triclinic HfGeSi2N4O2 in P1 | MACE-MPA-0 (machine-learned potential) | formation energy from the elements: -1.49 eV atom⁻¹
orthorhombic MnCoPdNi in Pmm2, (110) slab, 4.2 Å thick film | PBE (remark: doubtful: it includes the strain energy of another functional's geometry) | γ_surf: 1.89 J m⁻²
C54 TiSi2 in Fddd, (001) slab, 10.6 Å thick film | LDA (remark: doubtful: it includes the strain energy of another functional's geometry) | γ_surf: 2.26 J m⁻²
monoclinic Pt3Au2Cu in C2/m, (100) slab, 8.5 Å thick film | PBEsol | WF: 5.41 eV
tetragonal Cu2As in P4/nmm, (100) slab, 7.5 Å thick film | PET-OMat-S (machine-learned potential) | γ_surf: 0.81 J m⁻²
cubic Rb2S, (111) slab, 18.1 Å thick film | PBE+D3 | computed minimum direct energy gap: 1.985 eV
monoclinic BaSnO2 in P2_1/c | PBEsol | average volume per atom: 19.4 A^3/atom
hexagonal Be10HfZr in P6/mmm | r2SCAN | average volume per atom: 10.3 A^3/atom
monoclinic Ti2W3 in C2/m | PET-OMAD-S (machine-learned potential) | Hill-averaged shear modulus G_H: 60.13 GPa | Young's modulus (Voigt–Reuss–Hill average): 164.3 GPa | polycrystalline Poisson's ratio ν (Hill average): 0.366 | v_L (polycrystal): 4.547 km s⁻¹ | aggregate shear-wave velocity V_S: 2.091 km s⁻¹ | θ_D from elastic constants: 280.5 K
Ge4STe3, sheet | PBEsol | IP: 4.13 eV
CoNi2Si4Ge2 in Imm2 | PBE | formation energy from the elements: -0.30 eV atom⁻¹
trigonal InAl3N4 in P3m1, (11-20) slab, 8.0 Å thick film | HSE06@PBE | IP: 6.14 eV
tetragonal MgCdS2 in P4/mmm, (110) slab, 8.0 Å thick film | PBEsol | γ_surf: 0.43 J m⁻²
tetragonal Fe2Mn in I4/mmm, (001) slab, 5.3 Å thick film | MEAM (force field) | γ_surf: 2.31 J m⁻²
L12 AuCu3 in Pm-3m, (111) surface, 6.4 Å film | PBE | WF: 4.55 eV
RuGeS in Pmn21, Mn substituting for Ru, 25% Mn | PBE | total magnetic moment per cell: 1 μ_B | highest spin magnetic moment among all atomic sites: 1.284 μ_B
trigonal In3Al3P2Sb4 in P3m1, substitutional silicon impurity at the phosphorus site (next to 4 Al), 16.7% Si doping | PBEsol (remark: doubtful: differences from other cells or methods may come from unequal k-meshes, smearings or other settings) | total magnetic moment per cell: 0.015 μ_B | highest spin magnetic moment among all atomic sites: 0.002 μ_B
orthorhombic HfReS2Te2 in Imm2, (110) slab, 15.8 Å thick film | PBE | density of states within about 0.2 eV of the Fermi energy: 0.345 states/eV per atom
orthorhombic Pd2GeSi in Pmn2_1, (100) slab, 7.0 Å thick film | PBE | γ_surf: 1.14 J m⁻²
tetragonal Al in I4/mmm | PBEsol (remark: doubtful: the k-mesh, or the interpolation on it, may be too coarse) | cell parameter a: 2.827 Å | c: 4.056 Å | avg. NN distance r_NN: 2.827 Å
HfO2 in P42/nmc | PBEsol | computed minimum direct energy gap: 4.574 eV [measured: HfO2 (phase not stated): smallest direct gap = 5.9 eV]
monoclinic Al5PAs3Sb in Cm, (010) slab, 6.1 Å thick film | PET-OMAD-S (machine-learned potential) | γ_surf: 0.79 J m⁻²
rhombohedral Zn5SSe2Te2 in R3m | SevenNet-0+D3(BJ) (machine-learned potential) | average volume per atom: 24.1 A^3/atom
α-Sr2VO4 in I4/mmm, (001) slab, 12.8 Å thick film | SevenNet-0 (machine-learned potential) | γ_surf: 0.60 J m⁻²